DFT results

Calculations on monoclinic Ta$_{2}$Nb$_{2}$Cr$_{6}$CoNi (P2/m) with SCAN+rVV10 yield a density of electronic states g(E) within roughly 0.4 eV on either side of the Fermi level of 1.212 states/eV per atom.
Calculations on Mg2Ga (P-62c) (at 4 GPa) with OFR2 yield a density of electronic states g(E) within roughly 0.4 eV on either side of the Fermi level of 0.314 states/eV per atom.
Calculations on Y3Rh2ZnAu2 (Ama2) (+1.5% shear strain between [100] and [001]) with r²SCAN yield a density of electronic states g(E) within roughly 0.4 eV on either side of the Fermi level of 0.559 states/eV per atom, a total energy per atom referenced to zero strain of 0.627 meV atom⁻¹ and a shearing stress of 0.643 GPa.
Calculations on trigonal Zr$_{3}$CN$_{2}$ (P$\bar{3}$m1) with LDA yield a density of electronic states g(E) within roughly 0.4 eV on either side of the Fermi level of 0.296 states/eV per atom.
With vdW-DF-cx, we obtain for orthorhombic IrPb intermetallic (Cmcm) a density of electronic states g(E) within roughly 0.4 eV on either side of the Fermi level of 0.693 states/eV per atom.
With r²SCAN, we obtain for monoclinic MoV$_{3}$S$_{6}$Se$_{2}$ (C2/m) a density of electronic states g(E) within roughly 0.4 eV on either side of the Fermi level of 0.719 states/eV per atom.
With HSE06+D3(BJ), we obtain for TiW3S7Te (P3m1) a density of electronic states g(E) within roughly 0.4 eV on either side of the Fermi level of 0.102 states/eV per atom.
With OFR2, we obtain for Zr5VC6 (C2/m) a density of electronic states g(E) within roughly 0.4 eV on either side of the Fermi level of 0.282 states/eV per atom.
With LDA, we obtain for VMo3B4 (Cmc21) (Cmc21 order with 50% unlike pairs) a density of electronic states g(E) within roughly 0.4 eV on either side of the Fermi level of 0.532 states/eV per atom.
Calculations on orthorhombic TaAg$_{6}$Al$_{5}$ intermetallic (Cmmm) with GGA-PBEsol yield a density of electronic states g(E) within roughly 0.4 eV on either side of the Fermi level of 0.397 states/eV per atom.
Calculations on LaIrSi (P213) (at 1 GPa) with GGA-PBEsol yield a density of electronic states g(E) within roughly 0.4 eV on either side of the Fermi level of 0.402 states/eV per atom.
Calculations on monoclinic Sc$_{8}$Au$_{6}$InSn intermetallic (C2/m) with r²SCAN yield a density of electronic states g(E) within roughly 0.4 eV on either side of the Fermi level of 0.702 states/eV per atom.
Calculations on orthorhombic PdNi$_{3}$ intermetallic (Imm2) (↑↓↑↓ spin stacking of (100) planes) with GGA-PBEsol yield a density of electronic states g(E) within roughly 0.4 eV on either side of the Fermi level of 2.464 states/eV per atom, a maximum site-projected spin moment of 0.000 μ_B and a total energy relative to the FM-initialised calculation of 62.40 meV per Ni atom.
Calculations on Ca4PtAg (C2/c) (+2.4% biaxial strain in the (001) plane) with GGA-PBEsol yield a density of electronic states g(E) within roughly 0.4 eV on either side of the Fermi level of 0.655 states/eV per atom, a total energy per atom referenced to zero strain of 5.389 meV atom⁻¹ and a mean biaxial stress (tension positive) of 1.343 GPa.
With r²SCAN, we obtain for orthorhombic hafnium cobalt germanide Hf$_{3}$Co$_{4}$Ge$_{4}$ (Immm) a density of electronic states g(E) within roughly 0.4 eV on either side of the Fermi level of 0.619 states/eV per atom.
Calculations on monoclinic yttrium indium selenide Y$_{7}$In$_{2}$Se$_{3}$ (C2/m) (+1.5% biaxial strain parallel to (001)) with GGA-PBEsol (remark: doubtful: the average over energy may be far from the value at the Fermi level itself, and can even change the other way) yield a density of electronic states g(E) within roughly 0.4 eV on either side of the Fermi level of 0.856 states/eV per atom.
With r2SCAN+SOC, we obtain for LaScNb2Si2 (Ima2) (on the lattice of LuScNb2Si2) a density of electronic states g(E) within roughly 0.4 eV on either side of the Fermi level of 0.682 states/eV per atom.
Calculations on orthorhombic AlGaNAs (Pmm2) with vdW-DF-cx yield a density of electronic states g(E) within roughly 0.4 eV on either side of the Fermi level of 0.136 states/eV per atom.
Calculations on tetragonal scandium copper oxide ScCu$_{2}$O$_{4}$ (I4$_{1}$/a) (fixed GdCu$_{2}$O$_{4}$ cell) with GGA-PBEsol yield a density of electronic states g(E) within roughly 0.4 eV on either side of the Fermi level of 0.427 states/eV per atom, a spin polarization ratio near the Fermi energy of 24.86 %, a Hill shear modulus of 25.48 GPa, a Hill-averaged Young's modulus of 70.39 GPa, an elastic stiffness constant C$_{11}$ of 172.0 GPa and an elastic stiffness constant C$_{12}$ of 75.98 GPa.
With r²SCAN, we obtain for triclinic Sc$_{2}$IrNi$_{2}$Pt intermetallic (P1) a density of electronic states g(E) within roughly 0.4 eV on either side of the Fermi level of 0.827 states/eV per atom and a configurational energy (C2/m ordering taken as zero) of 21.05 meV atom⁻¹.
Calculations on trigonal ordered InP$_{0.5}$As$_{0.5}$ (P$\bar{3}$m1) with WC yield a density of electronic states g(E) within roughly 0.4 eV on either side of the Fermi level of 0.403 states/eV per atom.
Calculations on tetragonal ytterbium iron germanide YbFe$_{2}$Ge$_{2}$ (I4/mmm) (↑↓↑↓ spin stacking of (001) planes) with r2SCAN+rVV10 (remark: doubtful) yield a density of electronic states g(E) within roughly 0.4 eV on either side of the Fermi level of 2.312 states/eV per atom.
With MVS, we obtain for tetragonal Ni$_{2}$AgPb intermetallic (P4/mmm) a density of electronic states g(E) within roughly 0.4 eV on either side of the Fermi level of 0.569 states/eV per atom.
Calculations on orthorhombic GeSi$_{4}$C$_{7}$ (Amm2) with LDA yield a density of electronic states g(E) within roughly 0.4 eV on either side of the Fermi level of 0.210 states/eV per atom.
Calculations on triclinic Ni$_{12}$AlAgCu$_{2}$ intermetallic (P$\bar{1}$) (-1.5% biaxial strain parallel to (010)) with r²SCAN yield a density of electronic states g(E) within roughly 0.4 eV on either side of the Fermi level of 0.931 states/eV per atom, a spin polarization ratio near the Fermi energy of -61.78 %, a maximum site-projected spin moment of 0.684 μ_B, a total energy per atom referenced to zero strain of 4.317 meV atom⁻¹ and a mean biaxial stress (tension positive) of -4.321 GPa.
With GGA-PBEsol, we obtain for trigonal La$_{6}$ZrNbBi$_{10}$ intermetallic (P$\bar{3}$1m) a density of electronic states g(E) within roughly 0.4 eV on either side of the Fermi level of 0.508 states/eV per atom.
With LDA, we obtain for cubic WMnFeGa intermetallic (F$\bar{4}$3m) a density of electronic states g(E) within roughly 0.4 eV on either side of the Fermi level of 0.478 states/eV per atom.
With r2SCAN+rVV10, we obtain for Ta4ReTe10 (Cm) (-1% biaxial strain in the (001) plane) a density of electronic states g(E) within roughly 0.4 eV on either side of the Fermi level of 0.461 states/eV per atom, a total energy per atom referenced to zero strain of 1.627 meV atom⁻¹ and a mean biaxial stress (tension positive) of -0.938 GPa.
With HSE06, we obtain for LaMnRuP2 (I-4m2) a density of electronic states g(E) within roughly 0.4 eV on either side of the Fermi level of 0.422 states/eV per atom.
Calculations on hexagonal Cu$_{3}$GeTe$_{2}$ (P6$_{3}$/mmc) (fixed Ni$_{3}$GeTe$_{2}$ cell) with r2SCAN+rVV10 yield a density of electronic states g(E) within roughly 0.4 eV on either side of the Fermi level of 0.363 states/eV per atom.
Calculations on orthorhombic plutonium silicide PuSi (Pnma) with HSE06 yield a density of electronic states g(E) within roughly 0.4 eV on either side of the Fermi level of 0.323 states/eV per atom, a spin polarization ratio near the Fermi energy of 13.21 % and a maximum site-projected spin moment of 5.061 μ_B.
With rev-vdW-DF2, we obtain for hexagonal titanium arsenide Ti$_{5}$As$_{3}$ (P6$_{3}$/mcm) a density of electronic states g(E) within roughly 0.4 eV on either side of the Fermi level of 0.936 states/eV per atom.